Crystal, Space group, Method, Bulk modulus [GPa]
Ir13Cr3, "Amm2, no. 38", PET-OMat-S (machine-learned potential), 294